Calculated properties

When an As-for-Ge substitution in HfPdGe in P6$_{3}$mc, no. 186 (1 in 12) is calculated with PBEsol+DMFT, the max. long-lived d moment (PM state) is 0.036 Bohr magnetons and the largest unscreened (instantaneous) d-shell local moment is 0.812 Bohr magnetons.
When the (101) face of IrCoGe$_{4}$ in P4/mmm, no. 123 (10.0 Å film) is calculated with r2SCAN meta-GGA (remark: doubtful: the cells may differ in a second way, such as a distortion that only some of them made, so their differences needn't come from the stated change), the specific surface energy is 0.92 J/m2.
When a neutral Si vacancy defect in TaSiTe in P4/nmm, no. 129 (24-atom cell) is calculated with r2SCAN meta-GGA, the density of states within about 0.4 eV of the Fermi energy is 0.483 states/eV per atom.
We ran GAM on a neutral native Y interstitial in Y$_{6}$UO$_{12}$ in R$\bar{3}$, no. 148 (38-atom cell, from the pure elements) (remark: doubtful: it includes the strain energy of another functional's geometry) and found that its defect formation energy is 0.28 eV.
We ran HSEsol on the (110) face of Pt$_{5}$Ge in C2/m, no. 12 (13.4 Å film) (remark: doubtful: it includes the strain energy of another functional's geometry) and found that its specific surface energy is 1.83 J/m2.
We ran rMS-RPBEl on a neutral Pd vacancy defect (10-fold site) in ScPdSn in P$\bar{6}$2c, no. 190 (36-atom cell, from the pure elements) (remark: doubtful: it includes the strain energy of another functional's geometry) and found that its defect formation energy is 2.36 eV.
We ran DFT (PBEsol) on the (100) face of SrFe$_{2}$NAs in Cmcm, no. 63 (5.8 Å film) and found that its density of states within about 0.2 eV of the Fermi energy is 1.012 states/eV per atom, its degree of spin polarisation around E$_{F}$ is -36.13 % and its largest on-site spin moment is 0.823 Bohr magnetons.
When W$_{5}$As$_{4}$ in I4/m, no. 87 is calculated with HISS, the calculated band gap E$_{g}$ is 0.00 eV.
When a Hf-for-Zr substitution (site 1 of 2) in ZrNiSi in Imm2, no. 44 (1 in 8) is calculated with rev-vdW-DF2 (remark: doubtful: it includes the strain energy of another functional's geometry), the energy of substitution is 0.14 eV.
When Cs2CoSeSF in P3m1 is calculated with DFT (PBEsol) (remark: doubtful: a label or description may not fit the structure that was computed), the average electron effective mass is 0.80 mₑ.
When a Pb-for-In substitution (site 1 of 2) in Cu$_{15}$In$_{4}$ in P4/mmm, no. 123 (25% Pb) is calculated with r2SCAN meta-GGA, the density of states within about 0.4 eV of the Fermi energy is 0.306 states/eV per atom.
We ran r²SCAN+D4 on a neutral Zn interstitial in Cd2Zn4S3Se3 in P3m1 (48-atom cell, from the pure elements) (remark: doubtful: it includes the strain energy of another functional's geometry) and found that its defect formation energy is 2.34 eV.
We ran rVV10 on a (110) slab of TiAuZn$_{2}$ (about 9 Å thick, with Cd for the outermost Zn) and found that its vacuum work function is 4.68 eV.
We ran WC on ZrAu$_{2}$Ga in Fm$\bar{3}$m, no. 225 and found that its mean carrier speed at the Fermi energy is 7.116 10⁵ m/s.
When Al substituting for B (site 2 of 3) in hP12-WB2 in P63/mmc (1 in 32) is calculated with r2SCAN meta-GGA, the density of states within about 0.4 eV of the Fermi energy is 0.262 states/eV per atom.
We ran DFT (PBEsol) on Be$_{8}$Se$_{7}$O in P3m1, no. 156 and found that its static k value is 8.9.
When the (101) face of Co$_{2}$ZnAl$_{3}$ in P4/mmm, no. 123 (10.9 Å film) is calculated with N12, the density of states within about 0.2 eV of the Fermi energy is 0.552 states/eV per atom, the degree of spin polarisation around E$_{F}$ is -2.07 % and the largest on-site spin moment is 0.632 Bohr magnetons.
When the (110) face of LaSc$_{5}$Zn$_{4}$ in P4/mmm, no. 123 (9.4 Å film) is calculated with BEEF-vdW, the density of states within about 0.2 eV of the Fermi energy is 1.327 states/eV per atom.
When a (100) slab of Pd$_{2}$Au$_{6}$Al (about 14 Å thick (on the ordered crystal's own axes), with Cu for the outermost Au) is calculated with DFT (PBEsol), the average nearest-neighbor distance is 2.622 Å, the thickness between the outermost atoms is 11.90 Å and the minimum distance d$_{min}$ from a substitution site to any atom in the rest of the slab is 2.549 Å.
When a neutral Au vacancy defect in SrAuZnSi$_{2}$ in I$\bar{4}$m2, no. 119 (25-atom cell) is calculated with DFT-LDA, the density of states within about 0.4 eV of the Fermi energy is 0.266 states/eV per atom.
We ran r2SCAN meta-GGA on the (110) face of W$_{2}$IrRh in P4/mmm, no. 123 (7.7 Å film) and found that its calculated band gap E$_{g}$ is 0.00 eV.
We ran HISS on the (001) face of BaTeS$_{3}$ in Pnma, no. 62 (22.0 Å film) (remark: doubtful: it includes the strain energy of another functional's geometry) and found that its specific surface energy is 0.27 J/m2.
We ran PET-OMat-S (machine-learned potential) on ordered Rb$_{2}$Zr$_{0.5}$Ti$_{0.5}$Sb$_{2}$ in I222, no. 23 and found that its ΔE$_{f}$ is -0.46 eV atom⁻¹.
When InAl$_{2}$P$_{2}$As in P6$_{3}$mc, no. 186 is calculated with DFT (PBEsol) (remark: without LO-TO splitting), the highest phonon wavenumber at q = 0 (without LO–TO splitting) is 445 cm-1.
When the (10$\bar{1}$0) face of Co$_{3}$Zn in R$\bar{3}$m, no. 166 (5.8 Å film) is calculated with DFT (PBEsol), the average nearest-neighbor distance is 2.384 Å, the distance between the top and bottom atomic planes of the slab is 4.919 Å and the shortest interatomic distance is 2.305 Å.
When Cu$_{2}$SiS$_{3}$ in Cmc2$_{1}$, no. 36 is calculated with DFT (PBEsol), the V/N is 17.1 Å³ per atom.
When a two-dimensional structure of As$_{2}$O$_{3}$ is calculated with r2SCAN meta-GGA, the E$_{vac}$ − E$_{CBM}$ is 2.12 eV.
When a neutral S vacancy defect (site 2 of 3) in TaMo$_{3}$S$_{6}$Se$_{2}$ in P$\bar{6}$m2, no. 187 (48-atom cell) is calculated with rVV10, the density of states within about 0.4 eV of the Fermi energy is 0.284 states/eV per atom.
When the (100) face of orthorhombic gersdorffite (NiAsS) (8.4 Å film) is calculated with DFT (PBEsol), the density of states within about 0.2 eV of the Fermi energy is 0.444 states/eV per atom.
We ran r²SCAN+rVV10+SOC on SnAsTe$_{3}$ in R3m, no. 160 and found that its calculated band gap E$_{g}$ is 0.00 eV.
We ran MACE-MPA-0 (machine-learned potential) on GdCu$_{2}$ in Fd$\bar{3}$m, no. 227 and found that its V/N is 17.5 Å³ per atom.
We ran r2SCAN meta-GGA on the (101) surface of TiAu4 in I4/m (6.7 Å film) and found that its average nearest-neighbor distance is 2.690 Å, its distance between the top and bottom atomic planes of the slab is 6.201 Å and its shortest interatomic distance is 2.635 Å.